Computed values

YAgSe$_2$(100) surface (P-42$_1$m), film thickness 6.6 Å by TASK → IP 6.5 eV
MnFe4Co2 (Fmm2) by GAM → density of states N(E) averaged over approximately E$_F$ ± 0.4 eV 0.941 states/eV per atom, spin polarisation of the electronic states near the Fermi level -14.51 %, highest spin moment of any atom 2.731 μ_B
Ca$_3$PtPd$_2$Ni$_6$ (C2/m), Au replacing Ni (Au$_{\mathrm{Ni}}$), 1/18 substitution by HSE → density of states N(E) averaged over approximately E$_F$ ± 0.4 eV 0.277 states/eV per atom, spin polarisation of the electronic states near the Fermi level -22.63 %, total magnetic moment per cell 9.509 μ_B, highest spin moment of any atom 0.789 μ_B
Zr$_4$PdAu (P4/mmm) by PET-OMat-S (machine-learned potential) → isotropic shear modulus μ (Hill approximation) 39.97 GPa, VRH-averaged elastic modulus E 107.4 GPa, elastic stiffness c11 173.9 GPa, elastic stiffness c12 77.38 GPa, elastic stiffness c13 102.0 GPa, elastic stiffness c33 125.6 GPa
TiCrMnAl (F-43m) by MACE-MPA-0 (machine-learned potential) → frequency of the lowest Γ-point optical mode (negative values denote imaginary frequencies) 201.9 1/cm
MgLa$_3$AlS$_7$ (P6$_3$), P replacing S (P$_{\mathrm{S}}$) (site 3 of 3), 1/14 substitution by r²SCAN → calculated width of the largest electronic gap close to E$_F$ 1.377 eV, calculated energy gap between occupied and unoccupied states 0.715 eV
K3ScH5F (P1) by GW (G0W0 from r2SCAN) → calculated E$_{gap}$ 6.4 eV
HfZr$_2$N$_3$ (P-6m2), neutral Zr-on-Hf antisite (Zr$_{\mathrm{Hf}}$), 48 atoms per supercell, pure elements as reference by r2SCAN+SOC (remark: doubtful: it includes the strain energy of another functional's geometry) → energy of formation -0.1 eV